How well do first-principles methods describe YCr4Al8 (I4/mmm)?

Lattice constant a
- lab: 8.94 Å (CeMn4Al8 type)
- calculated, GGA-PBE: 8.929 Å

Lattice constant c
- lab: 5.12 Å (CeMn4Al8 type)
- calculated, GGA-PBE: 5.054 Å